First-principles data

Calculations on the (11-20) surface of SrPtZn (P-6m2) (4.3 Å slab) with r2SCAN+rVV10 (remark: doubtful) yield an electronic density of states near the Fermi level (within about 0.2 eV) of 0.348 states/eV per atom.
With HSE06 hybrid DFT, we obtain for the (0001) surface of RhCo3 (P63/mmc) (6.1 Å slab) (remark: doubtful: it includes the strain energy of another functional's geometry) a surface energy of 1.18 J/m2.
Calculations on V substituting for Mo in YMoN3 (C2/c) (1 in 8) with r2SCAN meta-GGA yield a net spin magnetisation per cell of 1 Bohr magnetons and a largest on-site spin moment of 0.503 Bohr magnetons.
With r2SCAN meta-GGA, we obtain for the (100) surface of CaScSb (I4/mmm) (4.5 Å slab) an electron work function of 3.13 eV.
Calculations on the (11-20) surface of Sc3Sb2S (P-3m1) (5.9 Å slab) with HSE06 hybrid DFT yield an electronic density of states near the Fermi level (within about 0.2 eV) of 0.323 states/eV per atom.
With r2SCAN meta-GGA, we obtain for a neutral Hf monovacancy in a sheet of HfZrS2Te2 (36-atom supercell, referenced to the pure elements) a defect formation enthalpy ΔH_f of 6.51 eV.
Calculations on a neutral Be monovacancy in RbBe2F5 (C2) (32-atom supercell, referenced to the pure elements) with DFT-LDA (remark: doubtful: it includes the strain energy of another functional's geometry) yield a defect formation enthalpy ΔH_f of 11.72 eV.
Calculations on the (010) surface of Ti3Ir2NiIn2Al (Amm2) (19.0 Å slab) with r2SCAN meta-GGA yield an electron work function of 4.37 eV.